Crystal & Space group & Case & experiment & Theory & Remark & Result \\
\hline
C & R-3m & holes & - & r²SCAN + spin-orbit coupling & The undoped crystal's own electrons and holes change the coefficient by 10 μV/K or more up to 10²⁰ per cm³ at 300 K, up to 10²⁰ at 600 K and up to 10²⁰ at 900 K, and the second set's often at heavier doping and lower temperature too. Those values, of which some even have their sign reversed, hang on the overlap, and on giving electrons and holes the same relaxation time. r2SCAN can close a real gap. HSE06 gives these bands no gap & Seebeck coefficient S at T = 900 K and doping concentration 1e+18 cm⁻³ -2 uV/K; Seebeck coefficient S at T = 900 K and doping concentration 1e+19 cm⁻³ 2 uV/K; Seebeck coefficient S at T = 900 K and doping concentration 1e+20 cm⁻³ 39 uV/K; Seebeck coefficient S at T = 900 K and doping concentration 1e+21 cm⁻³ 48 uV/K \\
Na$_{2}$P$_{2}$S$_{6}$ & P2$_{1}$/m & - & - & DFT (r2SCAN) & - & heat capacity per unit mass at constant volume and 298 K 0.714 kJ/(kg K) \\
Ga$_{2}$Te$_{3}$ & I4$_{1}$md & - & Ga2Te3 (F-43m): cohesive energy = 3.04 eV per atom (heats of formation), formation enthalpy = -193 kJ/mol (298 K, calorimetry); Ga2Te3 (sphalerite, F-43m): density = 5.75 g/cm³ & r²SCAN+rVV10 & - & E_above_hull 32 meV atom⁻¹; energy of cohesion 3.06 eV atom⁻¹; crystal density 5.01 g/cc; SOC-corrected formation energy -0.343 eV atom⁻¹ \\
Au3TiTe4 & P-43m & - & - & PBEsol + spin-orbit coupling & - & T$_{c}$ using a Morel–Anderson pseudopotential μ* of 0.10 1.1 K; T$_{c}$ using a Morel–Anderson pseudopotential μ* of 0.16 0.41 K \\